A (001)-oriented surface of CaSn2Te3 (space group #71) (13.4 Å film) was studied in PBEsol, where its E_vac − E_VBM equals 4.75 eV.

Within M05-2X, Na3TeH (space group #194) is found to have a theoretical max. energy gap near EF of 5.827 eV and a theoretical HOMO-LUMO gap of 5.827 eV.

Within optB88-vdW, a (100)-oriented surface of MgLu2Ge2 (space group #127) (14.1 Å film) is found to have a work function φ of 3.17 eV.

The (010) surface of RbBr2Cl (space group Cm) (10.2 Å film) was studied in r²SCAN, where its E_vac − E_VBM equals 6.60 eV.